Simulation summary

| Formula | Symmetry | Method | Result |
|---|---|---|---|
| L12 Pd3Au | Pm-3m | r2SCAN | formation energy -0.1 eV/atom |
| Zn(HCO2)2 | Imm2 | r2SCAN | density 2.73 g/cm³; energy above competing phases 248 meV/atom; cohesive energy 4.61 eV/atom |
| AgLu2CuSe4 | P3m1 | r2SCAN | mean electron effective mass 0.72 m_e |
| rubidium bromate | R3m | an optimally tuned hybrid (PBE-based, with a spin-orbit correction) | calculated excess of the least direct gap over the band gap, by the optimally tuned hybrid 0.00 eV |
| indium orthophosphate | I4_1/amd | a calculation of effective masses (r2SCAN on HSE06's structure, without spin-orbit coupling) | mean hole mass 3.52 mₑ; density-of-states mass of the electrons 0.37 mₑ; electron mass in the lightest direction 0.35 mₑ; electron mass in the heaviest direction 0.39 mₑ; electrons' distance to the next band at their edge 1.84 eV; density-of-states mass of the holes 5.41 mₑ |
| Ba4SbTe2F7 | R3m | HSE06+D3 | calculated least direct gap 1.86 eV; density 5.48 g/cm³; energy above competing phases 46 meV/atom |
| TlBaScBr6 | P-1 | HSE06 | calculated least direct gap 4.18 eV |
| W2O2Cl3F | Cm | r2SCAN+rVV10 | calculated band gap 0.0 eV |